DFT results

Sr3Sn2Se5 in C2/m, #12, neutral Vac_{Se} center, Se-rich chemical potentials by r2SCAN+rVV10 => formation energy 3.44 eV